Relaxed structures from a DFT study of Co on Al's site in In3AlAs4 (P-43m)

They can include metastable forms and reference structures, such as a clean host or a free molecule. Learned potentials proposed many of the starting structures, and made any amorphous part.

A periodic cell (Al5As24CoIn18, charge +2, net moment 2 μB), relaxed in HSE06 with forces of up to 0.11 eV/Å left:
48
Lattice="-5.9727 -5.9727 5.9727 -5.9727 5.9727 5.9727 -5.9727 0 -11.9455" pbc="T T T"
In -8.983 0.007 -8.925
As -7.417 1.445 -7.404
In -8.956 -3.011 -6.002
Al -5.993 0.01 -5.971
In -8.967 3.001 -5.968
As -10.564 -4.602 -4.571
As -7.428 -1.438 -4.552
As -10.514 1.449 -4.547
As -4.549 1.444 -4.549
In -11.952 -3.009 -3
In -5.975 -2.981 -2.998
In -8.953 0.002 -2.98
In -3.021 -0.023 -3.01
In -11.915 3.012 -2.994
As -13.383 1.437 -1.463
As -10.518 -1.438 -1.449
As -4.558 -1.419 -1.421
As -16.507 -1.35 -1.407
As -7.395 1.433 -1.431
As -10.517 4.566 -1.425
In -8.964 -2.98 -0.003
Al -11.939 0.014 -0.024
Al -5.982 0.008 0.025
In -8.955 2.984 -0.003
As -13.366 -1.418 1.413
As -7.407 -1.444 1.45
As -1.418 -1.347 1.418
As -10.519 1.437 1.427
As -7.393 4.565 1.429
As -4.546 1.434 1.456
In -11.942 -2.978 2.993
In -5.972 -3.01 2.997
In -14.897 -0.023 3
In -8.968 0.004 2.979
In -5.98 3.009 2.987
As -13.375 1.446 4.543
As -7.4 1.453 4.544
As -7.375 -4.609 4.59
As -10.497 -1.432 4.552
As -4.563 -1.45 4.558
In -8.946 3.008 5.95
In -8.965 -3.014 5.99
Al -11.928 0.016 5.967
Al -5.977 0.011 5.976
Co -5.97 5.941 5.971
As -7.394 -1.448 7.387
As -10.502 1.448 7.413
In -8.934 -0.005 8.917

A periodic cell (Al5As24CoIn18, charge +1, net moment 3 μB), relaxed in HSE06:
48
Lattice="-5.9727 -5.9727 5.9727 -5.9727 5.9727 5.9727 -5.9727 0 -11.9455" pbc="T T T"
As -7.391 -1.359 -10.515
As -7.425 1.44 -7.399
In -8.969 -3.022 -5.991
Al -5.992 0.002 -5.972
In -8.969 3.019 -5.97
As -7.428 -1.448 -4.55
As -4.554 1.441 -4.556
As -10.555 -4.605 -4.54
As -10.516 1.453 -4.547
In -11.943 -3.006 -2.984
In -8.962 0.002 -2.994
In -3.009 -0.001 -3.018
In -11.922 3.022 -2.989
As -13.38 1.433 -1.455
As -10.519 -1.432 -1.444
As -4.553 -1.418 -1.438
As -7.403 1.428 -1.44
As -10.51 4.558 -1.42
In -8.964 -2.976 -0.004
Al -11.935 0.009 -0.006
Al -5.983 0.003 0.008
In -8.953 2.981 -0.003
As -13.368 -1.419 1.43
As -7.408 -1.437 1.442
As -10.509 1.433 1.435
As -4.551 1.433 1.446
As -7.399 4.559 1.423
In -11.941 -2.983 2.991
In -5.987 -3.008 2.984
In -14.906 -0.002 3.006
In -8.956 0.005 2.994
In -3.016 0.003 3.016
In -11.948 2.985 2.976
In -5.97 3.024 2.983
As -10.498 -1.438 4.55
As -7.394 1.46 4.544
As -7.39 -4.605 4.56
As -4.567 -1.459 4.558
As -13.37 1.444 4.551
In -8.956 -3.02 5.977
Al -11.929 0.01 5.966
Al -5.976 0.015 5.976
In -8.944 3.025 5.952
Co -5.973 5.967 5.97
As -7.389 -1.457 7.384
As -10.497 1.445 7.41
In -8.931 -0.014 8.921
As -10.532 -1.362 10.533

A periodic cell (Al5As24CoIn18, charge +1, net moment 5 μB), relaxed in HSE06:
48
Lattice="-5.9727 -5.9727 5.9727 -5.9727 5.9727 5.9727 -5.9727 0 -11.9455" pbc="T T T"
As -10.511 -1.425 -7.398
As -7.39 1.422 -7.42
In -8.954 -2.979 -5.954
Al -5.965 -0.004 -5.967
In -8.963 2.971 -6.008
As -10.533 -4.546 -4.579
As -10.513 1.434 -4.552
As -7.389 -1.423 -4.53
As -4.531 1.434 -4.539
In -11.945 -2.985 -3
In -14.921 -0.012 -2.971
In -8.962 0.002 -2.992
In -2.972 0.014 -2.967
In -11.94 2.981 -3.002
In -5.979 2.981 -3.005
As -16.513 -1.387 -1.392
As -10.514 -1.427 -1.435
As -4.533 -1.42 -1.412
As -13.381 1.449 -1.432
As -7.405 1.438 -1.437
As -10.514 4.553 -1.442
In -8.96 -2.985 -0.004
Al -11.942 0.009 -0.006
Al -5.982 0.008 0.007
Co -0.005 0 0.005
In -8.959 2.977 -0.003
As -13.386 -1.422 1.412
As -7.407 -1.431 1.434
As -1.415 -1.396 1.396
As -10.512 1.437 1.433
As -4.542 1.45 1.428
As -7.408 4.551 1.439
In -5.973 -2.987 2.999
In -14.948 0.013 2.962
In -8.959 0.001 2.991
In -3.001 -0.01 2.968
In -11.939 2.982 3
In -5.972 2.99 2.999
As -10.53 -1.422 4.531
As -13.386 1.433 4.533
As -7.401 1.435 4.545
As -7.388 -4.547 4.578
In -8.965 -2.98 5.952
Al -11.959 -0.005 5.966
Al -5.974 0.002 5.972
In -8.961 2.964 5.997
As -7.409 -1.424 7.397
As -10.531 1.419 7.419

A periodic cell (Al5As24CoIn18, charge +2), relaxed in DD-RSH-CAM with forces of up to 0.11 eV/Å left:
48
Lattice="-5.9727 -5.9727 5.9727 -5.9727 5.9727 5.9727 -5.9727 0 -11.9455" pbc="T T T"
In -8.975 0.01 -8.889
As -10.536 -1.467 -7.372
As -7.419 1.456 -7.382
In -8.984 -3.057 -5.968
Al -6.012 0.009 -5.968
In -8.987 3.034 -5.989
As -10.54 -4.694 -4.551
As -13.35 -1.468 -4.562
As -7.437 -1.441 -4.558
As -4.568 1.43 -4.572
As -10.528 1.466 -4.56
In -11.93 -3.045 -3.008
In -5.974 -2.979 -2.999
In -14.868 -0.001 -3.004
In -8.968 -0.008 -2.991
In -3.048 -0.004 -3.032
In -11.936 3.037 -3.013
In -5.969 2.976 -2.984
As -13.357 1.458 -1.459
As -10.524 -1.435 -1.446
As -4.564 -1.418 -1.426
As -7.4 1.42 -1.428
As -10.528 4.577 -1.415
In -8.966 -2.988 -0.003
Al -11.935 0.024 -0.03
Al -5.974 0.001 0.034
In -8.957 2.973 -0.001
As -13.349 -1.409 1.408
As -1.411 -1.27 1.403
As -10.527 1.429 1.422
As -7.404 4.569 1.414
As -7.407 -1.447 1.451
As -4.538 1.439 1.472
In -5.959 -3.02 2.996
In -14.867 -0.055 3.031
In -8.972 0.011 2.976
In -6.002 3.028 2.999
As -10.508 -1.433 4.544
As -7.401 1.445 4.546
As -7.416 -4.654 4.551
As -13.352 1.448 4.556
Co -5.99 -5.955 5.943
In -8.964 -3.011 5.983
Al -11.908 0.012 5.986
Al -5.98 0.006 5.972
In -8.923 3.041 5.955
As -10.466 1.449 7.414
As -10.533 -1.303 10.525

A periodic cell (Al5As24CoIn18, charge +2), relaxed in DD-RSH-CAM:
48
Lattice="-5.9727 -5.9727 5.9727 -5.9727 5.9727 5.9727 -5.9727 0 -11.9455" pbc="T T T"
As -7.4 1.424 -7.416
In -8.942 -2.991 -5.971
Al -5.98 0.002 -5.975
In -8.956 2.991 -5.975
As -4.564 1.449 -4.563
As -10.483 -4.549 -4.518
As -7.399 -1.416 -4.544
As -10.514 1.444 -4.545
In -11.936 -2.992 -2.986
In -14.904 -0.005 -3.01
In -8.958 0.004 -2.987
In -3.025 0.003 -3.014
In -11.928 2.994 -2.976
In -5.975 2.988 -2.984
As -10.512 -1.419 -1.427
As -4.554 -1.414 -1.425
As -13.375 1.422 -1.428
As -7.402 1.438 -1.428
As -10.513 4.568 -1.428
In -8.962 -2.987 -0.004
Al -11.94 0 0.002
Al -5.986 0.006 -0.002
Co -0.007 0.003 0.005
In -8.963 2.978 0
As -13.372 -1.419 1.426
As -7.407 -1.422 1.42
As -10.518 1.432 1.428
As -4.544 1.422 1.426
As -7.406 4.568 1.426
As -1.463 -1.437 1.46
In -5.982 -2.989 2.98
In -14.891 0.003 3.014
In -8.96 -0.003 2.983
In -3.018 -0.007 3.007
In -11.939 2.987 2.977
In -5.986 2.993 2.971
As -7.43 -4.55 4.519
As -10.523 -1.413 4.543
As -7.404 1.441 4.539
As -4.569 -1.447 4.569
As -13.351 1.453 4.56
In -8.976 -2.992 5.961
Al -11.939 0.006 5.974
Al -5.977 0.022 5.976
In -8.963 2.99 5.962
As -7.383 -1.448 7.38
As -10.518 1.427 7.412
As -10.496 -1.427 10.493

A periodic cell (Al5As24CoIn18, charge +1, net moment 1 μB), relaxed in DD-RSH-CAM with forces of up to 0.15 eV/Å left:
48
Lattice="-5.9727 -5.9727 5.9727 -5.9727 5.9727 5.9727 -5.9727 0 -11.9455" pbc="T T T"
As -7.43 -1.409 -10.483
As -7.4 1.43 -7.409
Co -11.942 -5.971 -5.971
In -8.947 -2.992 -5.97
Al -11.945 0.021 -5.969
Al -5.975 0.008 -5.985
In -8.951 2.994 -5.999
As -4.557 1.442 -4.556
As -10.497 -4.531 -4.514
As -7.398 -1.413 -4.549
As -10.511 1.455 -4.55
In -11.934 -2.992 -2.988
In -5.968 -2.973 -2.989
In -14.9 -0.037 -3.009
In -8.959 0.011 -2.988
In -3.006 0.011 -3.003
In -11.931 2.998 -2.982
As -16.469 -1.402 -1.437
As -10.52 -1.408 -1.422
As -4.542 -1.419 -1.427
As -13.382 1.432 -1.436
As -7.39 1.436 -1.432
As -10.505 4.562 -1.428
In -8.962 -2.976 0
Al -11.945 0.021 0.004
Al -5.965 0.011 0.001
In -8.947 2.989 0
As -13.373 -1.415 1.42
As -7.399 -1.415 1.428
As -10.512 1.442 1.432
As -4.541 1.428 1.434
As -7.392 4.565 1.438
In -11.942 -2.968 2.985
In -5.981 -2.995 2.992
In -14.902 0.01 2.997
In -8.955 0.011 2.993
In -3.009 -0.017 3.009
In -5.949 2.999 2.981
As -7.436 -4.535 4.539
As -7.392 1.458 4.546
As -10.522 -1.404 4.556
As -4.568 -1.438 4.569
As -13.362 1.449 4.557
In -8.97 -2.991 5.964
Al -11.94 0.019 5.984
In -8.953 2.996 5.977
As -7.378 -1.436 7.378
As -10.509 1.433 7.426

A periodic cell (Al5As24CoIn18, net moment 2 μB), relaxed in DD-RSH-CAM with forces of up to 0.11 eV/Å left:
48
Lattice="-5.9727 -5.9727 5.9727 -5.9727 5.9727 5.9727 -5.9727 0 -11.9455" pbc="T T T"
As -7.409 1.421 -7.412
In -8.963 -3.008 -5.964
Al -5.981 0 -5.991
In -8.953 3.002 -6.003
As -7.405 -1.428 -4.555
As -4.568 1.439 -4.568
As -10.515 1.451 -4.553
As -10.503 -4.553 -4.504
In -11.927 -2.996 -2.982
In -5.974 -2.979 -2.99
In -14.901 -0.045 -3.015
In -8.971 0.002 -3
In -3.009 0.028 -3.012
In -11.938 3.001 -2.981
As -16.465 -1.42 -1.445
As -10.529 -1.411 -1.423
As -4.544 -1.425 -1.439
As -13.384 1.421 -1.433
As -7.403 1.429 -1.445
As -10.505 4.554 -1.432
In -8.966 -2.972 -0.003
Al -11.943 0.014 0.016
Al -5.976 0.005 -0.013
Co -0.002 -0.001 -0.001
In -8.951 2.987 -0.002
As -13.379 -1.422 1.43
As -7.399 -1.419 1.421
As -10.506 1.435 1.44
As -4.549 1.421 1.422
As -7.402 4.558 1.435
As -1.47 -1.427 1.469
In -11.944 -2.971 2.983
In -6.001 -3.001 2.982
In -14.904 0.029 3.003
In -8.947 0.004 2.999
In -3.022 -0.02 3.007
In -5.949 3.006 2.973
As -7.438 -4.553 4.525
As -7.392 1.457 4.546
As -4.574 -1.453 4.569
As -10.52 -1.417 4.554
As -13.357 1.445 4.565
In -8.963 -3.003 5.952
Al -11.941 0.009 5.983
Al -5.976 0.016 5.976
In -8.96 3.001 5.979
As -7.38 -1.452 7.375
As -10.512 1.424 7.422

A periodic cell (Al5As24CoIn18, charge -1, net moment 3 μB), relaxed in DD-RSH-CAM:
48
Lattice="-5.9727 -5.9727 5.9727 -5.9727 5.9727 5.9727 -5.9727 0 -11.9455" pbc="T T T"
As -7.393 1.418 -7.427
Al -5.964 0.007 -5.997
In -8.959 2.976 -6.016
In -8.962 -2.984 -5.945
As -7.386 -1.407 -4.552
As -4.551 1.435 -4.559
As -10.499 -4.52 -4.524
As -10.518 1.443 -4.544
In -11.917 -2.978 -2.99
In -5.975 -2.972 -2.98
In -14.931 -0.04 -2.985
In -8.967 0.002 -2.995
In -2.984 0.034 -2.988
In -11.986 2.979 -2.983
As -10.527 -1.403 -1.41
As -4.526 -1.431 -1.432
As -13.39 1.416 -1.413
As -7.402 1.437 -1.443
As -10.513 4.539 -1.445
In -8.96 -2.974 -0.003
Al -11.961 0.01 0.023
Al -5.961 0.009 -0.022
In -8.96 2.992 -0.003
As -13.395 -1.433 1.43
As -7.395 -1.405 1.409
As -10.517 1.438 1.44
As -4.53 1.417 1.411
As -7.408 4.536 1.443
In -11.944 -2.972 2.977
In -6.001 -2.978 2.987
In -14.936 0.034 2.984
In -8.953 0.002 2.992
In -2.99 -0.04 2.982
In -5.932 2.98 2.981
As -7.419 -4.519 4.52
As -7.401 1.443 4.541
As -4.53 4.525 4.528
As -10.534 -1.407 4.55
As -4.555 -1.431 4.556
As -13.368 1.434 4.557
In -8.957 -2.984 5.941
Co -5.976 -5.966 5.974
Al -11.958 0.005 5.997
Al -5.975 0.007 5.973
In -8.962 2.976 6.011
As -7.393 -1.433 7.388
As -10.527 1.418 7.423
As -7.419 4.521 7.418

A periodic cell (Al5As24CoIn18, charge +4, net moment 2 μB), relaxed in DD-RSH-CAM:
48
Lattice="-5.9727 -5.9727 5.9727 -5.9727 5.9727 5.9727 -5.9727 0 -11.9455" pbc="T T T"
As -7.43 -1.432 -10.465
As -7.406 1.428 -7.431
In -8.948 -2.994 -5.974
Al -5.998 0.014 -5.987
In -8.952 2.976 -5.97
Co -11.949 5.937 -5.963
As -4.57 1.445 -4.583
As -10.487 -4.563 -4.538
As -7.403 -1.389 -4.54
As -10.517 1.442 -4.545
In -11.934 -3.007 -2.997
In -5.964 -2.975 -3.004
In -8.98 0.016 -2.967
In -3.052 0.002 -3.006
In -11.922 2.977 -2.966
In -5.965 2.975 -2.966
As -16.45 -1.419 -1.44
As -10.515 -1.423 -1.423
As -4.569 -1.396 -1.411
As -13.367 1.413 -1.414
As -7.384 1.442 -1.405
As -10.517 4.593 -1.426
In -8.949 -3.009 -0.013
Al -11.932 -0.012 0.015
Al -6 -0.007 0.034
In -8.996 2.995 -0.003
As -13.351 -1.433 1.429
As -7.424 -1.426 1.437
As -10.517 1.44 1.427
As -4.555 1.425 1.44
As -7.377 4.595 1.407
In -5.982 -3.012 2.975
In -14.884 -0.004 2.994
In -8.953 0.014 2.985
In -3.03 -0.015 3.013
In -5.982 3.002 2.979
As -7.412 -4.569 4.524
As -10.507 -1.402 4.543
As -13.346 1.463 4.535
As -7.4 1.463 4.54
As -4.582 -1.443 4.568
Al -11.929 0.03 5.943
In -8.992 -3.026 5.953
Al -5.977 0.029 5.964
In -8.955 2.991 5.966
As -7.376 -1.441 7.362
As -10.514 1.434 7.402
In -8.935 -0.012 8.923

A periodic cell (Al5As24CoIn18, charge -2, net moment 2 μB), relaxed in DD-RSH-CAM:
48
Lattice="-5.9727 -5.9727 5.9727 -5.9727 5.9727 5.9727 -5.9727 0 -11.9455" pbc="T T T"
As -10.539 -1.435 -7.377
As -7.384 1.415 -7.436
Al -5.962 0.009 -6
In -8.956 2.983 -6.043
In -8.996 -3.007 -5.912
As -10.571 -4.577 -4.59
As -7.392 -1.404 -4.556
As -4.547 1.438 -4.555
As -10.523 1.461 -4.545
In -11.887 -2.999 -3.019
In -5.977 -2.959 -2.975
In -14.922 -0.055 -2.993
In -8.973 0.016 -3.001
In -2.952 0.08 -2.958
In -12.019 2.992 -2.983
As -10.511 4.545 -1.453
As -10.532 -1.397 -1.415
As -4.515 -1.423 -1.435
As -13.399 1.417 -1.404
As -7.399 1.443 -1.442
In -8.962 -2.96 -0.001
Al -11.969 0.011 0.024
Al -5.954 0.009 -0.023
In -8.961 3.004 -0.003
As -13.407 -1.424 1.435
As -7.391 -1.4 1.415
As -1.445 -1.425 1.443
As -10.52 1.444 1.442
As -4.52 1.415 1.4
As -7.412 4.543 1.452
In -11.944 -2.958 2.974
In -6.031 -2.999 3.018
In -2.996 -0.06 2.988
In -8.948 0.015 2.999
In -14.969 0.081 2.956
In -5.903 2.988 2.977
As -7.399 1.462 4.544
As -7.349 -4.576 4.588
As -10.53 -1.402 4.556
As -13.375 1.438 4.555
In -8.925 -3.006 5.907
Al -11.961 0.009 6.001
Al -5.975 0.011 5.972
In -8.962 2.988 6.042
Co -5.966 5.857 5.962
As -7.381 -1.438 7.377
As -10.536 1.418 7.432
As -10.493 -1.433 10.492

A periodic cell (Al5As24CoIn18, charge -2, net moment 2 μB), relaxed in DD-RSH-CAM:
48
Lattice="-5.9727 -5.9727 5.9727 -5.9727 5.9727 5.9727 -5.9727 0 -11.9455" pbc="T T T"
As -7.384 1.42 -7.418
Al -5.955 0.005 -5.981
In -8.961 2.963 -6.014
In -8.977 -2.996 -5.948
As -7.396 -1.408 -4.561
As -4.545 1.451 -4.556
As -10.5 -4.543 -4.523
As -10.52 1.436 -4.541
In -11.918 -2.993 -3.001
In -5.974 -2.941 -2.985
In -14.925 -0.008 -2.988
In -8.964 -0.008 -2.989
In -2.995 0.018 -2.996
In -11.986 2.971 -2.985
As -10.539 -1.402 -1.414
As -4.53 -1.427 -1.419
As -13.383 1.422 -1.403
As -7.403 1.447 -1.447
As -10.524 4.542 -1.442
In -8.958 -2.939 -0.004
Al -11.951 0.006 0.031
Al -5.974 0.007 -0.029
In -8.96 3.015 -0.004
As -13.394 -1.431 1.421
As -7.383 -1.405 1.417
As -10.514 1.447 1.441
As -4.538 1.423 1.402
As -7.4 4.538 1.443
As -1.456 -1.454 1.451
In -5.998 -2.993 2.999
In -11.942 -2.942 2.98
In -14.926 0.017 2.995
In -8.959 -0.008 2.987
In -2.991 -0.008 2.981
In -5.934 2.972 2.984
As -7.417 -4.543 4.521
As -7.402 1.435 4.539
As -10.529 -1.407 4.562
As -4.552 -1.431 4.551
As -13.37 1.449 4.55
In -8.943 -2.996 5.941
Al -11.969 0.003 5.983
Al -5.974 0.007 5.971
In -8.961 2.963 6.009
Co -5.973 5.947 5.972
As -7.391 -1.434 7.389
As -10.538 1.42 7.417
As -10.49 -1.45 10.491

A periodic cell (Al5As24CoIn18, charge -4), relaxed in DD-RSH-CAM with forces of up to 0.11 eV/Å left:
48
Lattice="-5.9727 -5.9727 5.9727 -5.9727 5.9727 5.9727 -5.9727 0 -11.9455" pbc="T T T"
In -8.928 -0.1 -8.965
As -7.39 1.44 -7.449
In -8.975 3.045 -6.07
Al -5.981 0.021 -6.021
Co -11.879 -5.93 -5.889
In -8.961 -2.929 -5.917
Al -11.903 -0.001 -5.929
As -4.562 1.451 -4.568
As -10.468 -4.519 -4.529
As -7.352 -1.38 -4.538
As -10.503 1.487 -4.541
In -11.881 -2.945 -3.013
In -8.997 -0.017 -3.017
In -2.955 0.118 -2.97
In -12.02 3.048 -3.013
In -5.965 -2.97 -2.948
In -14.915 -0.114 -2.924
As -10.516 -1.399 -1.38
As -4.512 -1.407 -1.432
As -13.389 1.444 -1.412
As -7.416 1.426 -1.443
As -10.523 4.538 -1.426
In -8.925 -2.983 0.023
Al -11.987 0.003 0.008
Al -5.96 0.034 -0.015
In -8.95 2.985 0.015
As -13.383 -1.443 1.432
As -7.392 -1.387 1.433
As -4.516 1.404 1.428
As -10.536 1.45 1.44
As -7.409 4.556 1.445
In -11.927 -2.983 3.008
In -6.026 -3.028 2.991
In -14.932 0.025 2.992
In -8.928 0.09 3.007
In -5.921 2.981 2.975
As -10.506 -1.388 4.543
As -7.342 -4.578 4.595
As -4.574 -1.432 4.561
As -13.346 1.423 4.582
As -7.361 1.467 4.59
As -4.628 4.582 4.572
In -8.946 -3.029 5.909
Al -11.931 0.027 6.013
In -8.985 2.964 6.036
As -7.396 4.568 7.33
As -7.385 -1.435 7.368
As -10.495 1.382 7.463

A periodic cell (Al5As24CoIn18, charge -4, net moment 2 μB), relaxed in DD-RSH-CAM:
48
Lattice="-5.9727 -5.9727 5.9727 -5.9727 5.9727 5.9727 -5.9727 0 -11.9455" pbc="T T T"
In -8.972 -0.068 -8.942
As -10.549 -1.439 -7.363
As -7.396 1.421 -7.435
Co -11.931 -5.961 -5.953
Al -11.932 0.003 -5.953
Al -5.983 0.015 -5.999
In -8.937 3.001 -6.014
In -8.951 -2.961 -5.936
As -4.566 1.451 -4.57
As -10.479 -4.523 -4.509
As -7.382 -1.388 -4.536
As -10.516 1.47 -4.546
In -11.903 -2.961 -2.98
In -5.974 -2.973 -2.972
In -14.882 -0.08 -2.962
In -8.976 0.023 -2.994
In -2.992 0.057 -2.994
In -11.968 3.017 -2.976
As -10.514 -1.393 -1.396
As -4.535 -1.415 -1.423
As -13.371 1.433 -1.409
As -7.395 1.442 -1.431
As -10.511 4.55 -1.416
In -8.942 -2.97 0.013
Al -11.957 0.012 0.018
Al -5.959 0.025 -0.005
In -8.951 2.981 0.011
As -13.369 -1.433 1.434
As -7.385 -1.394 1.424
As -1.446 -1.437 1.443
As -10.52 1.446 1.446
As -4.524 1.425 1.428
As -7.401 4.563 1.434
In -11.922 -2.974 3.003
In -5.988 -2.989 2.977
In -14.912 0.023 3.004
In -8.928 0.048 3.002
In -5.949 3 2.97
As -7.408 -4.524 4.527
As -4.535 4.533 4.536
As -10.519 -1.378 4.553
As -13.347 1.444 4.58
As -7.378 1.472 4.57
In -8.963 -2.984 5.928
Al -11.929 0.037 6.012
In -8.98 2.988 6.01
As -7.371 -1.449 7.37
As -10.486 1.403 7.453

A periodic cell (Al5As24CoIn18, charge -3, net moment 1 μB), relaxed in DD-RSH-CAM:
48
Lattice="-5.9727 -5.9727 5.9727 -5.9727 5.9727 5.9727 -5.9727 0 -11.9455" pbc="T T T"
As -10.535 -1.438 -7.381
As -7.401 1.414 -7.432
Al -5.974 0.016 -5.991
In -8.954 2.982 -6.016
In -8.965 -2.989 -5.942
As -13.354 -1.44 -4.562
As -7.392 -1.402 -4.553
As -4.556 1.439 -4.563
As -10.527 1.451 -4.553
As -10.493 -4.536 -4.519
In -11.913 -2.988 -2.992
In -5.981 -2.965 -2.985
In -14.918 -0.048 -2.984
In -8.974 0.012 -2.999
In -2.992 0.019 -2.998
In -11.976 2.989 -2.982
As -10.526 -1.403 -1.414
As -4.539 -1.427 -1.424
As -13.38 1.421 -1.413
As -7.4 1.436 -1.439
As -10.523 4.545 -1.428
In -8.959 -2.965 -0.001
Al -11.958 0.004 0.017
Al -5.969 0.007 -0.013
Co -0.008 0.001 0.003
In -8.963 2.987 -0.004
As -13.384 -1.434 1.426
As -7.396 -1.403 1.417
As -10.524 1.438 1.437
As -4.537 1.425 1.409
As -7.401 4.539 1.425
In -11.938 -2.97 2.983
In -5.992 -2.984 2.983
In -14.924 0.02 2.996
In -8.95 0.014 2.993
In -3.004 -0.046 2.98
In -5.941 2.99 2.981
As -7.42 -4.53 4.511
As -4.533 4.532 4.531
As -10.529 -1.403 4.552
As -13.362 1.442 4.563
As -7.393 1.446 4.55
In -8.95 -2.985 5.935
Al -11.948 0.011 5.991
Al -5.974 -0.003 5.974
In -8.966 2.977 6.004
As -10.517 1.411 7.425
As -7.425 4.521 7.417

A periodic cell (Al5As24CoIn18, charge +3, net moment 1 μB), relaxed in DD-RSH-CAM:
48
Lattice="-5.9727 -5.9727 5.9727 -5.9727 5.9727 5.9727 -5.9727 0 -11.9455" pbc="T T T"
Co -5.977 0.004 -11.939
As -7.43 -1.427 -10.486
As -10.537 -1.431 -7.372
As -7.391 1.43 -7.41
In -8.932 -2.984 -5.968
Al -11.943 0.031 -5.967
Al -5.967 0.006 -5.969
In -8.947 2.982 -5.971
As -4.558 1.455 -4.559
As -10.485 -4.533 -4.523
As -7.388 -1.398 -4.533
As -10.51 1.453 -4.541
In -11.935 -2.985 -2.982
In -14.907 -0.005 -3.001
In -8.954 0.012 -2.982
In -3.017 0.005 -3.004
In -11.918 2.991 -2.97
In -5.972 2.982 -2.984
As -16.468 -1.416 -1.442
As -10.505 -1.406 -1.421
As -4.552 -1.406 -1.422
As -13.368 1.431 -1.425
As -7.39 1.444 -1.422
As -10.506 4.579 -1.42
In -8.955 -2.992 -0.002
Al -11.934 0.004 0.006
Al -5.981 0.005 0.001
In -8.954 2.974 -0.001
As -13.362 -1.408 1.427
As -7.408 -1.409 1.423
As -10.516 1.443 1.424
As -4.542 1.433 1.428
As -7.406 4.58 1.425
In -5.974 -2.986 2.982
In -14.897 0.003 3.003
In -8.954 0.009 2.984
In -3.009 -0.003 3.005
In -11.935 2.98 2.982
In -5.987 2.993 2.97
As -7.429 -4.533 4.524
As -10.524 -1.395 4.536
As -7.398 1.452 4.543
As -13.354 1.455 4.556
In -8.978 -2.984 5.962
Al -11.946 0.006 5.969
In -8.965 2.98 5.965
As -7.379 -1.43 7.378
As -10.522 1.429 7.413

A periodic cell (Al5As24CoIn18, net moment 4 μB), relaxed in DD-RSH-CAM:
48
Lattice="-5.9727 -5.9727 5.9727 -5.9727 5.9727 5.9727 -5.9727 0 -11.9455" pbc="T T T"
As -10.525 -1.421 -7.39
As -7.388 1.419 -7.423
Al -5.965 0.004 -5.989
In -8.958 2.963 -6.018
In -8.959 -2.988 -5.949
As -4.55 1.44 -4.56
As -10.494 -4.512 -4.521
As -7.383 -1.406 -4.543
As -10.521 1.443 -4.549
In -11.919 -2.981 -2.991
In -5.968 -2.984 -2.976
In -14.93 -0.038 -2.981
In -8.967 0.006 -2.999
In -2.986 0.025 -2.989
In -11.98 2.969 -2.985
As -10.522 -1.398 -1.417
As -4.528 -1.422 -1.423
As -13.384 1.422 -1.416
As -7.398 1.436 -1.438
As -10.516 4.545 -1.439
In -8.959 -2.976 -0.003
Al -11.956 0.006 0.015
Al -5.966 0.006 -0.014
In -8.96 2.977 -0.003
As -13.392 -1.424 1.423
As -7.4 -1.399 1.416
As -1.444 -1.443 1.442
As -10.521 1.436 1.436
As -4.535 1.422 1.413
As -7.406 4.543 1.437
In -11.95 -2.984 2.973
In -5.997 -2.981 2.988
In -14.935 0.026 2.985
In -8.953 0.006 2.997
In -2.991 -0.04 2.979
In -5.937 2.971 2.982
As -7.425 -4.512 4.516
As -10.537 -1.405 4.544
As -7.397 1.443 4.546
As -4.533 4.534 4.531
As -13.37 1.44 4.557
In -8.961 -2.989 5.942
Co -5.976 -5.963 5.973
Al -11.958 0.004 5.989
Al -5.975 0.004 5.973
In -8.963 2.963 6.012
As -7.396 -1.423 7.389
As -10.531 1.419 7.42

A periodic cell (Al5As24CoIn18, charge +2, net moment 2 μB), relaxed in DD-RSH-CAM:
48
Lattice="-5.9727 -5.9727 5.9727 -5.9727 5.9727 5.9727 -5.9727 0 -11.9455" pbc="T T T"
As -7.4 1.422 -7.409
In -8.946 -2.997 -5.977
Al -5.975 -0.004 -5.983
In -8.951 2.972 -5.999
As -4.56 1.438 -4.559
As -10.519 1.451 -4.553
As -10.495 -4.518 -4.511
As -7.399 -1.413 -4.544
In -11.946 -2.997 -2.987
In -14.905 -0.038 -3.01
In -8.966 0.006 -2.995
In -3.007 -0.001 -3.003
In -11.928 2.984 -2.979
In -5.978 2.985 -2.994
As -16.47 -1.405 -1.438
As -10.524 -1.407 -1.426
As -4.549 -1.421 -1.426
As -13.383 1.43 -1.437
As -7.392 1.427 -1.432
As -10.506 4.558 -1.422
In -8.968 -2.989 -0.005
Al -11.947 0.012 0.003
Al -5.973 -0.001 -0.002
In -8.947 2.968 0
As -13.375 -1.414 1.417
As -7.409 -1.416 1.424
As -10.518 1.435 1.428
As -4.547 1.423 1.429
As -7.395 4.564 1.433
As -1.463 -1.416 1.463
In -5.978 -2.999 2.984
In -14.911 -0.001 2.994
In -8.954 0.008 2.994
In -3.013 -0.025 3.004
In -11.941 2.983 2.984
In -5.954 2.982 2.976
As -7.445 -4.524 4.531
As -10.531 -1.402 4.544
As -7.392 1.455 4.546
As -4.572 -1.434 4.568
As -13.366 1.447 4.554
In -8.981 -2.998 5.961
Al -11.949 0.011 5.977
Al -5.977 0.015 5.975
In -8.959 2.979 5.971
Co -5.973 5.967 5.972
As -7.387 -1.431 7.375
As -10.517 1.429 7.419
